Formula & System & Functional & Remark & Quadrupole coupling C_Q of ¹¹⁵In [MHz] & Field-gradient asymmetry η \\
\hline
amorphous In-Zn-O with In:Zn = 5:1 & In atom (neighbours O at 2.06, 2.13, 2.27 and 2.30 Å; H at 1.82 Å; nearest metal Zn at 3.29 Å; 1.82 Å from the defect) at an O vacancy holding one H (charge -1; as H on metal; the missing O was bonded to 4 In; nearest metals In at 2.0 Å, In at 2.2 Å, In at 2.3 Å, In at 2.4 Å and Zn at 3.3 Å) & r²SCAN & such values missed their lab check, which had only other elements; a learned potential made the glass; it may ionize in a larger cell; metals trap two of the electrons, and in HSE06 such forms are almost never as stable as charge +1 & -321 & 0.28 \\
amorphous In-Ga-O with In:Ga = 3:1 & In atom (with a share of the trapped electrons; neighbours O at 2.12, 2.26, 2.41, 2.46 and 2.53 Å; nearest metal Ga at 3.24 Å; 1.85 Å from the defect) at an O vacancy (charge 0; the missing O was bonded to 2 In and 1 Ga; nearest metals In at 1.9 Å, In at 2.1 Å, Ga at 2.1 Å, In at 3.4 Å and In at 3.5 Å) & r²SCAN & such values missed their lab check, which had only other elements; a learned potential made the glass; it may ionize in a larger cell & -108 & 0.79 \\